DFT results

Within r2SCAN, La6SbBi3As2 in C2, monoclinic (remark: doubtful: it includes the strain energy of another functional's geometry) is found to have a formation energy from the elements of -1.49 eV atom⁻¹. Within PBEsol, Ti3Pd3Si2Ge in P-6, hexagonal is found to have a formation energy from the elements of -0.85 eV atom⁻¹.